B₄Te₃SeS₄ (P1, No. 1) by rVV10 => energy of formation -0.1 eV/atom
(100)-oriented SrPd₂Ge₂ surface (I4/mmm, No. 139), t_film = 8.7 Å by optB88-vdW (remark: doubtful: it includes the strain energy of another functional's geometry) => surface energy 1.0 J/m2
TiIrO₄ (I4₁md, No. 109) by HSE06 => energy of formation -1.9 eV/atom
CuInGa₃ (P2₁/m, No. 11) by r2SCAN+SOC => volume 18 Å³/atom
La2NiGeO6 (C2/m), neutral Ni-on-La antisite, 30-atom cell by PBEsol (remark: not the ground state) => net spin moment of the cell 7 μB, largest spin moment on one atom 1.541 μB
AgInSn (F4̄3m, No. 216) by WC => energy of formation 0.0 eV/atom
Ba2NiSbO6 (Fm-3m) by optB88-vdW => volume 14 Å³/atom
W2Mo3Se10, S substituting for Se (site 2 of 5) in a sheet, 1 in 20 by HSE06 => lattice constant a 3.278 Å, lattice constant b 28.38 Å, height between the outermost atoms 3.380 Å, mean distance from the doped site to its 3 nearest neighbours 2.391 Å, change in area per atom -0.421 %
AuCu₂Zn (P4/mmm, No. 123) by PBEsol => density of states within about 0.4 eV of the Fermi level 0.307 states/eV per atom
(001)-oriented face-centered cubic Al surface, t_film = 8.0 Å by EAM (force field) => surface energy 0.9 J/m2; vs measured: Al (Fm-3m): mean surface energy = 0.98 J/m² (crystal-vapor)
Au₂Ag₇Ga₂ (C2/m, No. 12) by HSE06 (remark: doubtful: it includes the strain energy of another functional's geometry) => energy of formation 0.0 eV/atom
Sc₂HfInC (P4/mmm, No. 123), neutral In-on-Sc antisite, 30-atom supercell by r2SCAN => mean outward shift of the defect site's first shell of neighbours 0.035 Å, largest shift of a host atom 0.056 Å
YNpSb₂ (P4/mmm, No. 123) by PBEsol => bulk modulus 66 GPa
Y4InSe3 (I4/mmm) by PBEsol => volume 25 Å³/atom
Ga₆NSb₃As₂ (Pm, No. 6) by LDA => density of states within about 0.4 eV of the Fermi level 0.158 states/eV per atom
(0001)-oriented K₂NbCl₆ surface (P3̄m1, No. 164), t_film = 11.3 Å by PBEsol => work function 4.0 eV
(100)-oriented FeCu₈ surface (I4/mmm, No. 139), t_film = 7.6 Å by optB88-vdW (remark: not the ground state) => net moment 0.3 μB/atom
(010)-oriented In₂Ga₃As₃Sb₂ surface (Cm, No. 8), t_film = 6.4 Å by vdW-DF2 => electron affinity 4.8 eV
Ba₂MgH₆ (Fm3̄m, No. 225), Ag substitutional on Mg, 1 out of 8 by r2SCAN => substitution energy 2.7 eV
YPt₅Pd₂ (Pbam, No. 55), Cu substitutional on Pd, 1 out of 8 by HSE06 => density of states within about 0.4 eV of the Fermi level 0.615 states/eV per atom
Y₃AlO (Pm3̄m, No. 221), Ta substitutional on Y, 1 out of 24 by HSE06 (remark: doubtful) => substitution energy 2.3 eV
Fe2O3 (R-3c) by WC => density of states within about 0.4 eV of the Fermi level 0.750 states/eV per atom, spin polarisation near the Fermi level -76.09 %, largest spin moment on one atom 0.950 μB; vs measured: Fe2O3 (α, corundum, R-3c): ordered moment = 5 μB (for Fe, approximate, neutron diffraction)
Pt₅Se₈Te₂ (P3̄m1, No. 164), neutral Se-on-Pt antisite (site 1 of 3), 45-atom host supercell, chemical potentials taken from the elemental phases by vdW-DF3-opt2 (remark: doubtful: it includes the strain energy of another functional's geometry) => defect formation energy 1.1 eV
PtPd₃Te₈ (P3̄m1, No. 164) by PBEsol => lowest optical phonon at the zone centre (negative if imaginary) 29.10 cm⁻¹
(101̄0)-oriented Sr₂PtIn₆ surface (P3̄m1, No. 164), t_film = 11.2 Å by HSE06 => work function 3.1 eV
Y₂GaSnGe (P2₁/m, No. 11), Al substitutional on Ga, 1 out of 6 by r2SCAN => lattice constant a 4.244 Å, lattice constant b 8.667 Å, lattice constant c 6.333 Å, mean distance from the doped site to its 9 nearest neighbours 2.975 Å, change in volume per atom 0.289 %
β-PbO (Pbcm), Re substituting for Pb, 1 in 16 by rVV10 => lattice constant a 5.887 Å, lattice constant b 5.776 Å, lattice constant c 4.698 Å, mean distance from the doped site to its 4 nearest neighbours 1.970 Å, change in volume per atom -0.047 %
(112̄0)-oriented BaPdO₃ surface (P6₃mc, No. 186), t_film = 8.5 Å by vdW-DF-cx (remark: doubtful: it includes the strain energy of another functional's geometry) => surface energy 1.0 J/m2
Co₂AlSi₂ (P3̄m1, No. 164), Na substitutional on Si, 25% Na doping by r2SCAN => density of states within about 0.4 eV of the Fermi level 0.601 states/eV per atom
Ta₂W₃S₁₀ (P1, No. 1), O substitutional on S (site 10 of 10), 1 out of 20 by r2SCAN+D3(BJ) => lattice constant a 3.218 Å, lattice constant b 6.363 Å, lattice constant c 14.04 Å, mean distance from the doped site to its 3 nearest neighbours 2.058 Å, change in volume per atom -0.975 %
(001)-oriented CaBi₂O₄ surface (C2/m, No. 12), t_film = 6.1 Å by MACE-MPA-0+D3(BJ) (machine-learned potential) => surface energy 0.4 J/m2
CuIn₃ (P2₁/m, No. 11) by BEEF-vdW (remark: doubtful: it includes the strain energy of another functional's geometry) => energy of formation 0.1 eV/atom